First-principles data

[HSE06] Ba2O(SO4) in C2/m: calculated band gap Eg = 4.95 eV